Calculated properties

Task: estimate the r²SCAN result for BaMo3Se3 (space group P6_3/m).
Answer: electric field gradient Vzz at Ba 2.40 ×10²¹ V/m², η of the EFG at Ba 0.00, magnitude of CQ(Ba) 13.7 MHz, highest nuclear quadrupole resonance frequency of barium 6.86 MHz, electric field gradient Vzz at Mo -6.81 ×10²¹ V/m² and η of the EFG at Mo 0.90

Task: estimate the r²SCAN result for Nb6WIr (space group Amm2).
Answer: ħω_p 5.52 eV, RMS Fermi velocity 6.23 ×10⁵ m/s, ρ·λ 10.9 ×10⁻¹⁶ Ω m², ħω_p,min 5.10 eV, maximum plasma frequency 6.19 eV and best-axis ρλ 8.98 ×10⁻¹⁶ Ω m²

Task: estimate the r²SCAN result for ordered Hf0.5Ti0.5Ni2 (space group F-43m).
Answer: CIELAB lightness L* 85, CIELAB a* 0.00, b* (CIELAB color) 10 and CIELAB chroma 10

Task: estimate the r²SCAN result for Mn4GeAs3 (space group Pmm2).
Answer: mean atomic volume 17.1 Å³ per atom

Task: estimate the r²SCAN+rVV10 result for TaMo3Se2S6 (space group Pmm2).
Answer: occupied S 3p band centre relative to EF -3.33 eV

Task: estimate the r²SCAN result for ordered ScHf0.5Zr1.5N3 (space group C2/m).
Answer: ħω_p 6.33 eV, RMS Fermi velocity 8.32 ×10⁵ m/s, ρ·λ 10.7 ×10⁻¹⁶ Ω m², ħω_p,min 5.93 eV, maximum plasma frequency 6.56 eV and best-axis ρλ 10.1 ×10⁻¹⁶ Ω m²

Task: estimate the r²SCAN result for Ca2Cu3Zn4Al (space group P-4m2).
Answer: average Ca Bader charge 1.41 e, average Cu Bader charge -0.58 e, average Zn Bader charge -0.49 e and average Al Bader charge 0.90 e

Q: What does r²SCAN give for ScHf2Sb (space group Cmcm)?
A: The occupation n_3d per Sc atom is 1.9, the occupied Sc 3d band centre relative to EF is -1.70 eV, the occupation n_5d per Hf atom is 3.1, the occupied Hf 5d band centre relative to EF is -1.80 eV, the occupation n_5s per Sb atom is 1.5 and the occupied Sb 5s band centre relative to EF is -10.21 eV.